formula, system, theory, smallest distance between an sulfur atom and any molybdenum atom [angstrom], net atomic charge of the S solute from Bader analysis [e], expansion normal to the boundary relative to the clean boundary [angstrom]
S solute at the Σ19(116)[1-10] symmetric tilt GB in bcc Mo, "interstitial, 1.63 solute atoms/nm²", r²SCAN, 2.40, -1.15, 0.13